Computed values

wurtzite AlN in P63mc, Si on Al's site next to a vacancy of Al, charge -1, spin 1/2, about C1 symmetry, nucleus: Al with 4 N at 1.87 to 1.90 Å, 1.87 Å from the atom with the most spin, the higher in isotropic coupling's size of 2 such by PBEsol on HSE06 geometries (remark: the isotropic part lacks core polarization) => a$_{iso}$(²⁷Al) -21.4 MHz, ²⁷Al anisotropic hyperfine constant b (A∥ = a + 2b) 0.71 MHz